Q: What does GGA-PBEsol give for VZrHfN₃ [Imm2, No. 44]?
A: The heat of formation is -1.7 eV/atom.